Formula; Case; Method; d_min(C–Ru), adsorbate C to surface Ru [angstrom]; d_min(H–Ru), adsorbate H to surface Ru [angstrom]; Longest intra-adsorbate C-H bond length [angstrom]
CH2 adsorbate on Ru(0001) predosed with 1.3 hfac per square nanometre; 1.59 nm² cell, hfac: hexafluoroacetylacetonate; rev-vdW-DF2; 2.07; 1.81; 1.22